We ran r2SCAN on TaCoSi (Pnma, No. 62) and found that its elastic tensor component C$_{44}$ is 168 GPa, its elastic tensor component C$_{55}$ is 160 GPa and its elastic tensor component C$_{66}$ is 186 GPa.